First-principles data

Compound  Space group  Case  Theory  Remark  Result
Ga8P7As  Fmm2  Si substituting for Ga (site 4 of 4), 1 in 24  HSE06 hybrid DFT  -  computed widest gap near the Fermi level 2.100 eV; computed gap between filled and empty levels 0.000 eV
Ga6Te5Se  -  Sn-for-Ga substitution (SnGa) (site 2 of 6) in a sheet, sublattice concentration 1/18  HSE06 hybrid DFT  doubtful  work function 4.36 eV
MgZr4Cu  P4/mmm  -  r2SCAN+D3(BJ)+SOC  -  energy of formation -0.06 eV/atom
Ti4InGeN2  P-6m2  -  MS1  -  density of states within about 0.4 eV of the Fermi level 0.519 states/eV per atom
GeSi3  P-4m2  -  HSE06 hybrid DFT  -  volume 20.7 Å³/atom
CuAl7  Cm  Ge-for-Al substitution (GeAl) (next to 8 Al and 4 Cu), sublattice concentration 1/42  PET-OMAD-S (machine-learned potential)  -  substitution energy 0.26 eV
Ta5Mn4Rh  P4/mmm  (110) surface, 8.5 Å film  r2SCAN+rVV10  -  density of states within about 0.2 eV of the Fermi level 0.695 states/eV per atom
WMo2Cr  P4/mmm  (110)-oriented surface, film thickness 4.3 Å  HSE06 hybrid DFT  -  density of states within about 0.2 eV of the Fermi level 0.757 states/eV per atom
Ag7Al3  P-1  (100)-oriented surface, film thickness 7.8 Å  GGA-PBEsol  -  work function 4.40 eV
In3GaAs2Sb2  C2  Pb substituting for In (site 2 of 2), 1 in 12  SG4  -  computed gap between filled and empty levels 0.000 eV
Ge  P42/mnm  (100) surface, 11.2 Å film, hydrogen-capped  GGA-PBEsol  -  electron affinity 3.53 eV
MnFeCoNi  I-4m2  -  HSEsol  -  computed band gap 0.00 eV